Computed values

formula & system & method & remark & result \\
\hline
amorphous In-Ga-Zn oxide (In:Ga:Zn = 4:2:3) & Zn atom (bonded to 5 O; 3.99 Å from the defect) at interstitial H (charge -1; as a hydroxyl; nearest metals Ga at 2.4 Å, Zn at 2.6 Å, Zn at 2.8 Å, In at 2.9 Å and Ga at 3.0 Å) & DFT-r2SCAN & such values missed their lab check; a learned potential made the glass; metals trap two of the electrons, and in HSE06 such forms are almost never as stable as charge +1 & quadrupole coupling C_Q of ⁶⁷Zn 18.5 MHz; field-gradient asymmetry η 0.32 \\
amorphous In-Ga-Zn-O (In:Ga:Zn = 1:2:1) & Zn atom (bonded to 4 O; 3.77 Å from the defect) at an O vacancy (charge 0; the missing O was bonded to 1 In, 1 Ga and 1 Zn; nearest metals Ga at 1.6 Å, Zn at 1.8 Å, In at 2.0 Å, Zn at 3.4 Å and Ga at 3.5 Å) & LAK on r²SCAN geometries & such values missed their lab check; a learned potential made the glass & quadrupole coupling C_Q of ⁶⁷Zn 19.9 MHz \\
amorphous InGaZnO4 & Zn atom (with a share of the trapped electrons; neighbours O at 2.01 and 2.12 Å; nearest metal Zn at 2.44 Å; 1.78 Å from the defect) at an O vacancy (charge 0; the missing O was bonded to 1 Ga and 2 Zn; nearest metals Zn at 1.8 Å, Zn at 2.4 Å, Ga at 3.5 Å, Zn at 3.6 Å and Zn at 3.6 Å) & DFT-r2SCAN & such values missed their lab check; a learned potential made the glass; it may ionize in a larger cell; includes a lasting rearrangement of the glass & quadrupole coupling C_Q of ⁶⁷Zn 36.1 MHz; field-gradient asymmetry η 0.70 \\
amorphous In-Ga-Zn-O (In:Ga:Zn = 1:3:6) & Zn atom (bonded to 4 O at 1.92 to 2.02 Å), quenched, defect-free, sample ID 2 & DFT-r2SCAN & such values missed their lab check; a learned potential made the glass; the sign means little, as η is near 1 & quadrupole coupling C_Q of ⁶⁷Zn -16.7 MHz; field-gradient asymmetry η 0.99 \\
amorphous In-Ga-Zn-O (In:Ga:Zn = 5:1:3) & Zn atom (bonded to 4 O at 1.91 to 1.99 Å), quenched, defect-free, sample ID 1 & HSE06 on r²SCAN geometries & such values missed their lab check; a learned potential made the glass & quadrupole coupling C_Q of ⁶⁷Zn -14.9 MHz \\
amorphous In-Zn mixed oxide with a molar In-to-Zn ratio of 1:3 & Zn atom (bonded to 4 O at 1.90 to 2.05 Å) (the lower in coupling of 2 such), quenched, defect-free, sample ID 3 & LAK on r²SCAN geometries & such values missed their lab check; a learned potential made the glass & quadrupole coupling C_Q of ⁶⁷Zn -26.7 MHz \\
amorphous In-Ga-Zn-O (In:Ga:Zn = 1:1:4) & Zn atom (bonded to 5 O; 3.85 Å from the defect) at an O vacancy holding one H (charge +1; as H on metal; the missing O was bonded to 2 Ga and 1 Zn; nearest metals Zn at 1.9 Å, Ga at 1.9 Å, Ga at 1.9 Å, Ga at 3.2 Å and Ga at 3.4 Å) & HSE06 on r²SCAN geometries & such values missed their lab check; a learned potential made the glass; the sign means little, as η is near 1 & quadrupole coupling C_Q of ⁶⁷Zn -31.0 MHz \\
amorphous In-Ga-Zn-O (In:Ga:Zn = 1:1:2) & Zn atom (with a share of the trapped electrons; neighbours O at 1.91, 1.98 and 2.08 Å; nearest metal Zn at 2.61 Å; 4.59 Å from the defect) at interstitial H (charge -1; as a hydroxyl; nearest metals In at 2.5 Å, In at 2.6 Å, Zn at 2.6 Å, Zn at 2.8 Å and In at 2.9 Å) & LAK on r²SCAN geometries & such values missed their lab check; a learned potential made the glass; metals trap two of the electrons, and in HSE06 such forms are almost never as stable as charge +1 & quadrupole coupling C_Q of ⁶⁷Zn 21.3 MHz; field-gradient asymmetry η 0.31 \\
amorphous In-Ga-Zn-O (In:Ga:Zn = 5:1:6) & Zn atom (bonded to 4 O; 2.88 Å from the defect) at an O vacancy holding two H (charge +2; as one H on metal and a hydroxyl; the missing O was bonded to 2 In and 1 Ga; nearest metals Ga at 1.7 Å, In at 2.1 Å, Zn at 3.2 Å, In at 3.3 Å and Zn at 3.4 Å) & DFT-r2SCAN & such values missed their lab check; a learned potential made the glass & quadrupole coupling C_Q of ⁶⁷Zn 11.2 MHz; field-gradient asymmetry η 0.65 \\
amorphous In-Zn mixed oxide with a molar In-to-Zn ratio of 1:1 & Zn atom (bonded to 4 O at 1.93 to 2.02 Å) (the lower in coupling of 2 such), quenched, defect-free, sample ID 1 & LAK on r²SCAN geometries & such values missed their lab check; a learned potential made the glass & quadrupole coupling C_Q of ⁶⁷Zn -16.9 MHz \\
amorphous Ga-Zn mixed oxide with a molar Ga-to-Zn ratio of 1:5 & Zn atom (bonded to 4 O; 3.57 Å from the defect) at an O vacancy holding one H (charge -1; as H on metal; the missing O was bonded to 2 Ga and 1 Zn; nearest metals Ga at 1.7 Å, Zn at 1.8 Å, Ga at 2.5 Å, Zn at 3.1 Å and Zn at 3.3 Å) & DFT-r2SCAN & such values missed their lab check; a learned potential made the glass; metals trap two of the electrons, and in HSE06 such forms are almost never as stable as charge +1 & quadrupole coupling C_Q of ⁶⁷Zn 26.0 MHz; field-gradient asymmetry η 0.30 \\
amorphous In-Ga-Zn-O (In:Ga:Zn = 3:1:2) & Zn atom (bonded to 4 O; 3.44 Å from the defect) at interstitial H (charge +1; as a hydroxyl; nearest metals In at 2.6 Å, In at 2.6 Å, In at 2.7 Å, In at 3.1 Å and In at 3.3 Å) & LAK on r²SCAN geometries & such values missed their lab check; a learned potential made the glass & quadrupole coupling C_Q of ⁶⁷Zn 18.5 MHz \\